First-principles data

When Rb<sub>3</sub>NiO<sub>2</sub> (P4<sub>2</sub>/mnm) is calculated with r2SCAN+rVV10, the Ni–O nearest-neighbor distance is 1.75 Å and the Rb–O nearest-neighbor distance is 2.68 Å.
When Co<sub>2</sub>Pd<sub>6</sub>Cu (P-6m2) is calculated with DFT-r2SCAN, the Co–Pd nearest-neighbor distance is 2.60 Å and the Pd–Cu nearest-neighbor distance is 2.63 Å.